{"formula": "NaCu3Ti4O12", "sg": "Im-3", "case": "double counting: following, kelvin: 600", "xc": "r²SCAN+DMFT at 600 K, paramagnetic", "Eg (DMFT, paramagnetic) [eV]": 0.0}
{"formula": "Sr2Mg4SbAs3", "sg": "P-3m1", "xc": "HSE06 hybrid DFT", "calculated VBM–CBM gap [eV]": 1.63}
{"formula": "Sr10As2Se7", "sg": "P-1", "xc": "r2SCAN meta-GGA", "net spin moment [μB/atom]": 0.00}
{"formula": "Y2GeTe4", "sg": "R-3m", "xc": "r²SCAN+D4", "theoretical density [g cm⁻³]": 5.51, "signed distance to the hull of all other phases (positive above) [meV/atom]": 100}
{"formula": "CsY2ThAs2Te2", "sg": "R-3m", "case": "(0001) facet", "xc": "r2SCAN meta-GGA", "electron work function [eV]": 1.21}
{"formula": "LaCoGa", "sg": "C2/m", "case": "(001) surface", "xc": "RPBE", "Ead of N using RPBE [eV]": -0.42}
{"formula": "Y3N2H3", "sg": "R-3m", "case": "(01-15) facet", "xc": "r2SCAN meta-GGA", "surface formation energy [J m-2]": 0.99}
{"formula": "Hf9Ti3Os8Pd8", "sg": "C2/m", "xc": "r2SCAN meta-GGA", "net spin moment [μB/atom]": 0.00}
{"formula": "Y4AlN3", "sg": "P63/mmc", "xc": "r²SCAN+rVV10", "bulk modulus K [GPa]": 122}
{"formula": "Sc2HgB3", "sg": "P-3m1", "case": "(0001) facet", "xc": "r²SCAN+rVV10", "electron work function [eV]": 4.35}
{"formula": "NbPS", "sg": "Immm", "case": "compare: mixture", "xc": "PBEsol against the same mixture relaxed again", "energy above the competing phase assemblage at the GGA-PBEsol level [meV/atom]": 38}
{"formula": "IrMo17S36", "sg": "Cm", "xc": "HSE06+D3", "enthalpy of formation [eV atom⁻¹]": -0.88}
{"formula": "BeSiP2", "sg": "I-42d", "case": "start: r²SCAN", "xc": "GW (G₀W₀@r²SCAN)", "calculated VBM–CBM gap [eV]": 2.22}
{"formula": "Tl2ZrO3", "sg": "Cmcm", "xc": "r2SCAN meta-GGA", "volume [Å^3/atom]": 23.0}
{"formula": "Na7Nb8O24", "sg": "R3", "xc": "r2SCAN meta-GGA", "remark": "the magnetic order is undecided", "net spin moment [μB/atom]": 0.03}
{"formula": "Mg3V7C8", "sg": "I4/m", "xc": "r2SCAN meta-GGA", "volume [Å^3/atom]": 10.6}
{"formula": "Co2O3", "sg": "C2/c", "xc": "r²SCAN+U+rVV10", "maximum local magnetic moment [Bohr magnetons]": 2.71, "magnetisation μ0M [T]": 0.00, "energy gain of the FM state over the most stable alternative spin configuration [meV per magnetic atom]": -328}
{"formula": "chalcopyrite CuBSe2", "xc": "r2SCAN meta-GGA", "enthalpy of formation [eV atom⁻¹]": -0.19}
{"formula": "PtIn", "sg": "C2/m", "case": "(010) surface", "xc": "r2SCAN meta-GGA", "surface formation energy [J m-2]": 1.14}
{"formula": "K2ScSb3Se4", "sg": "R-3m", "xc": "r²SCAN+rVV10", "theoretical density [g cm⁻³]": 4.80, "cohesive energy per atom [eV atom⁻¹]": 3.52}
{"formula": "CsGaTeS", "sg": "C2/c", "xc": "r2SCAN meta-GGA", "enthalpy of formation [eV atom⁻¹]": -1.10}
{"formula": "Pb2BeSi2O7", "sg": "C2/c", "xc": "HSE06 hybrid DFT", "calculated VBM–CBM gap [eV]": 4.51}
{"formula": "Li5GaAs2S", "sg": "I-4m2", "case": "neutral S monovacancy (V_{S}), S-rich", "xc": "r²SCAN+rVV10", "formation energy E_f [eV]": 5.07}
{"formula": "TlCa6La5Ga18O6S36", "sg": "P1", "xc": "HSE06 hybrid DFT", "calculated VBM–CBM gap [eV]": 1.42}
{"formula": "Ge3N4", "sg": "I-43d", "lab value": "Ge3N4 (phase not stated): formation enthalpy = -68.2 kJ/mol, or -0.101 eV/atom (298 K)", "xc": "r2SCAN meta-GGA", "enthalpy of formation [eV atom⁻¹]": -0.11}
{"formula": "TiV2MoO10", "sg": "P21", "xc": "r²SCAN+U", "calculated VBM–CBM gap [eV]": 2.31}
{"formula": "AcPdIn", "sg": "P-62m", "case": "(11-21) facet", "xc": "RPBE", "remark": "relaxed again to a volume 9% larger than its try's", "Ead of C using RPBE [eV]": 3.37, "CH3 adsorption energy (RPBE) [eV]": 0.68, "relative adsorption energy Ead(C) − Ead(CH3) at the RPBE level [eV]": 2.69}
{"formula": "Pb2TiO4", "sg": "P42/mbc", "case": "(221) facet", "xc": "r2SCAN meta-GGA", "remark": "perhaps lowered by a distortion", "surface formation energy [J m-2]": 0.50}
{"formula": "FeOsSi4", "sg": "P4/mmm", "case": "no spin", "xc": "r2SCAN meta-GGA", "calculated VBM–CBM gap [eV]": 0.00}
{"formula": "PbI2", "sg": "Fd-3m", "lab value": "PbI2 (P-3m1): band gap = 2.52 eV (bulk crystal)", "xc": "HSE06 hybrid DFT", "calculated minimum direct energy gap [eV]": 3.41}
{"formula": "Pr(SeH)Se", "sg": "P63/m", "xc": "r2SCAN meta-GGA", "theoretical density [g cm⁻³]": 5.55, "signed distance to the hull of all other phases (positive above) [meV/atom]": 54}
{"formula": "InBrF2", "sg": "Cc", "case": "(010) facet", "xc": "r²SCAN+rVV10", "VBM depth below vacuum (semi-local functional) [eV]": 8.60, "E_vac − E_CBM (semilocal DFT) [eV]": 6.35}